First-principles data

* SrBaZr2O6 (strontium barium zirconium oxide) (P4/mmm, no. 123): PBEsol crystal density 5.818 g/cm^3, mean nearest-neighbour (NN) spacing 2.242 Å, lattice parameter a 4.157 Å, cell length c 8.313 Å, mean Zr-site bond distance (CN = 6) 2.079 Å
* WCo6 intermetallic (I4/mmm, no. 139): PBEsol crystal density 11.44 g/cm^3, mean nearest-neighbour (NN) spacing 2.435 Å, lattice parameter a 2.560 Å, cell length c 23.79 Å, mean Co-site bond distance (CN = 8) 2.448 Å